Computed values

low-cristobalite SiO₂(101) with 4.9 single silanol groups per square nanometre, reaction O-Ni(dmamp)* + H2O → O-Ni(OH)* + Hdmamp (co-reactant's ligand exchange; following O-H* + Ni(dmamp)2 → O-Ni(dmamp)* + Hdmamp; the grafted Ni is bonded to one O and one OH of the surface; dmamp = 1-dimethylamino-2-methyl-2-propoxo), in-plane supercell area 1.63 nm² / transition-state theory on r2SCAN+rVV10 (remark: this method missed its lab check on barriers; a lower path may exist; a spin crossing wasn't calculated; the products lie above the transition state; the reference surface isn't in its lowest form; the reference surface relaxed to a lower form) / log₁₀ of the first-order rate constant for reaction from the adsorbed state, in s⁻¹, at 100 °C 8.5 / log₁₀ of the first-order rate constant for reaction from the adsorbed state, in s⁻¹, at 200 °C 9.4 / log₁₀ of the first-order rate constant for reaction from the adsorbed state, in s⁻¹, at 300 °C 10.0 / log₁₀ of the first-order rate constant for reaction from the adsorbed state, in s⁻¹, at 400 °C 10.4